Calculated properties

Formula & Symmetry & Functional & Result \\
\hline
rhombohedral YCu$_8$In$_3$ & R3m & DFT (r2SCAN) & In 5p orbital occupancy per atom 2.6; occupied In 5p band centre relative to E$_F$ -3.53 eV \\
triclinic C$_9$H$_{12}$N$_2$O$_3$S & P$\bar{1}$ & r²SCAN+rVV10 & C 2p orbital occupancy per atom 2.7; occupied C 2p band center relative to the valence band maximum -5.29 eV; H 1s orbital occupancy per atom 0.6; occupied H 1s band center relative to the valence band maximum -5.81 eV; O 2p orbital occupancy per atom 4.6; occupied O 2p band center relative to the valence band maximum -3.84 eV \\
tetragonal K$_4$Mg$_3$Cl$_{10}$ & I4/mmm & r²SCAN+rVV10 & K 3p orbital occupancy per atom 6.0; occupied K 3p band center relative to the valence band maximum -11.53 eV; Cl 3p orbital occupancy per atom 5.8; occupied Cl 3p band center relative to the valence band maximum -1.41 eV \\
monoclinic Sc$_4$Nb$_2$Ge$_3$C$_3$ & C2/c & DFT (r2SCAN) & C 2p orbital occupancy per atom 3.3; occupied C 2p band centre relative to E$_F$ -3.14 eV \\
monoclinic Lu2O3 & C2/m & DFT (r2SCAN) & Lu 5d orbital occupancy per atom 1.2; occupied Lu 5d band center relative to the valence band maximum -2.68 eV; Lu 4f orbital occupancy per atom 14; occupied Lu 4f band center relative to the valence band maximum -1.75 eV; O 2p orbital occupancy per atom 4.9; occupied O 2p band center relative to the valence band maximum -2.09 eV \\
rhombohedral K$_3$Tl$_5$Br$_8$ & R$\bar{3}$m & r²SCAN+rVV10 & K 3p orbital occupancy per atom 6.0; occupied K 3p band center relative to the valence band maximum -12.95 eV; Tl 6s orbital occupancy per atom 1.9; occupied Tl 6s band center relative to the valence band maximum -4.02 eV; Tl 6p orbital occupancy per atom 0.8; Br 4p orbital occupancy per atom 5.5 \\
trigonal ordered Rb$_{0.5}$K$_{1.5}$CdH$_4$ & P$\bar{3}$m1 & DFT (r2SCAN) & H 1s orbital occupancy per atom 1.6; occupied H 1s band center relative to the valence band maximum -1.15 eV \\
Ba2LaAsO6 & Fm-3m & DFT (r2SCAN) & As 4s orbital occupancy per atom 0.7; occupied As 4s band center relative to the valence band maximum -8.36 eV; As 4p orbital occupancy per atom 1.1; occupied As 4p band center relative to the valence band maximum -4.57 eV; O 2p orbital occupancy per atom 5.0; occupied O 2p band center relative to the valence band maximum -1.80 eV \\
monoclinic Ag$_8$Au$_4$Ge & Pm & DFT (r2SCAN) & Ge 4p orbital occupancy per atom 3.0; occupied Ge 4p band centre relative to E$_F$ -3.82 eV \\
CaFeGe2O6 & C2/c & r²SCAN+U & O 2p orbital occupancy per atom 5.1; occupied O 2p band center relative to the valence band maximum -4.68 eV \\
hexagonal Sc$_2$Ir$_3$Ga & P6$_3$/mmc & DFT (r2SCAN) & Sc 3d orbital occupancy per atom 1.8; occupied Sc 3d band centre relative to E$_F$ -2.30 eV; Ir 5d orbital occupancy per atom 8.0; occupied Ir 5d band centre relative to E$_F$ -2.91 eV; Ga 4s orbital occupancy per atom 1.2; occupied Ga 4s band centre relative to E$_F$ -7.65 eV \\
rhombohedral K$_2$VTe$_3$O$_{12}$ & R$\bar{3}$m & DFT (r2SCAN) & Te 5p orbital occupancy per atom 1.2; occupied Te 5p band center relative to the valence band maximum -7.34 eV; O 2p orbital occupancy per atom 4.9; occupied O 2p band center relative to the valence band maximum -4.05 eV \\
orthorhombic TlEuBr$_3$ & Cmcm & r²SCAN+rVV10 & Tl 6s orbital occupancy per atom 1.9; occupied Tl 6s band center relative to the valence band maximum -6.26 eV; Tl 6p orbital occupancy per atom 0.8; Eu 5d orbital occupancy per atom 1.2; Eu 4f orbital occupancy per atom 7.0; occupied Eu 4f band center relative to the valence band maximum -0.09 eV \\
Be$_{2}$Cl$_{8}$RbU & R$\bar{3}$ & r²SCAN+U & Rb 4p orbital occupancy per atom 6.0; occupied Rb 4p band center relative to the valence band maximum -10.55 eV; U 6d orbital occupancy per atom 1.5; U 5f orbital occupancy per atom 3.2; occupied U 5f band center relative to the valence band maximum -0.06 eV; Cl 3p orbital occupancy per atom 5.4 \\
monoclinic Pb$_2$As$_3$O$_6$Br & P2$_1$/m & DFT (r2SCAN) & As 4p orbital occupancy per atom 1.7; occupied As 4p band center relative to the valence band maximum -3.84 eV; O 2p orbital occupancy per atom 4.9; occupied O 2p band center relative to the valence band maximum -3.28 eV; Br 4p orbital occupancy per atom 5.5; occupied Br 4p band center relative to the valence band maximum -1.08 eV \\
monoclinic KAlP$_4$O$_{12}$ & C2/m & DFT (r2SCAN) & K 3p orbital occupancy per atom 6.0; occupied K 3p band center relative to the valence band maximum -10.42 eV; Al 3p orbital occupancy per atom 0.8; occupied Al 3p band center relative to the valence band maximum -5.78 eV; P 3p orbital occupancy per atom 1.2; occupied P 3p band center relative to the valence band maximum -6.03 eV \\